Calculations on incoming C atom adsorbed on Rh(111) with 9.9 CO per nm² already on the surface (lateral cell area: 1.01 nm²) with RPBE//rev-vdW-DF2 (remark: the same calculation in rev-vdW-DF2 missed its lab check on clean surfaces) yield a formation energy with CH4(g) and H2(g) as reference states of 2.59 eV and a change in adsorption energy relative to the clean surface (positive = weaker binding) of 0.82 eV.
With rev-vdW-DF2, we obtain for acac adsorbed on Si-terminated NiSi2(111) (acac: acetylacetonate) (remark: this method missed its lab check) a ΔE_form with CH4, H2O and H2 gases as the energy reference of 4.03 eV.
With HSE06 (relaxed in HSE06), we obtain for one F atom replacing one O atom in a-InGaZnO4 (at an O site originally bonded to Ga at 1.92 Å, Zn at 2.00 Å, Ga at 2.11 Å, In at 2.25 Å, Fermi level at the conduction band minimum, against ½F2 and ½O2) (remark: a learned potential made the glass; not checked against measurements; one site in one model) a formation energy of the defect in the +1 charge state of -0.86 eV and a formation energy of the defect in the -1 charge state of 0.53 eV.
With rev-vdW-DF2, we obtain for Mo(110) with adsorbed SiH3SiH2 (remark: this method missed its lab check) a formation energy with SiH4(g) and H2(g) as reference states of -2.25 eV.
With DD-PBE0, we obtain for one absorbed water molecule (undissociated or split into a hydroxyl pair) in an amorphous oxide with cation ratio In:Ga:Zn = 2:1:3 (at a site beside a void where it rests at charge 0 as two hydroxyls, with O bonded to Zn at 1.92 Å, Zn at 2.01 Å, In at 2.25 Å, and O bonded to Zn at 1.92 Å, Zn at 2.06 Å, Zn at 2.20 Å, Fermi level at the conduction band minimum, against water vapour) (remark: a learned potential made the glass; not checked against measurements, and a related check on crystals missed; without dispersion; one site in one model) a formation energy of the defect in the 0 charge state of -0.64 eV.
With rev-vdW-DF2, we obtain for NHN adsorbed on N-terminated ε-TaN(10-11) (remark: this method missed its lab check) a formation energy with NH3(g) and H2(g) as reference states of -0.74 eV.
Calculations on Zr monovacancy in a-Zr41Si11N48 (averaged over sites) with r²SCAN (remark: not checked against measurements; a learned potential made the glass; sites were chosen for an easy hop of the host's atom) yield an energy of formation with respect to bulk Zr of 3.45 eV.
With HISS, we obtain for an interstitial O2 molecule in amorphous Ga-Zn oxide (Ga:Zn = 5:1) (at a site beside a void where it rests at charge 0 as a triplet O2 molecule, with O bonded to no metal, and O bonded to no metal, Fermi level at the conduction band minimum, against O2 gas) (remark: a learned potential made the glass; not checked against measurements, and a related check on crystals missed; without dispersion; one site in one model) a formation energy of the defect in the 0 charge state of 1.00 eV, a formation energy of the defect in the -1 charge state of -0.45 eV and a formation energy of the defect in the -2 charge state of -1.67 eV.